Q: What does a tunnelling model on r2SCAN (VASP, relaxed) give for P for Si in plane 3 (site 2, with 4 Si as neighbours) at a contact of amorphous Ti0.50Si0.50 on Si, sample 10?
A: The log10 of the contact resistivity in Ω cm² is -9.52.

Q: What does a tunnelling model on r2SCAN (VASP, relaxed, spin orbit: False) give for the In-for-Si substitution at plane 3, site 2 (4-fold coordinated by Si) in a-Ti0.50Si0.50-on-Si contact sample 17?
A: The log10 of the contact resistivity in Ω cm² is -9.16.

Q: What does r²SCAN give for model 2 of the Σ17(530) Cu grain boundary?
A: The boundary energy is 1.31 J/m², the excess volume is 0.423 Å and the specific resistance is 0.2075 fΩ m².

Task: estimate the r2SCAN (our DFT code) result for a Σ7 (123) boundary in cobalt with phosphorus occupying interstitial position 1.
Answer: segregation energy per defect -1.30 eV and boundary energy 0.499 J/m²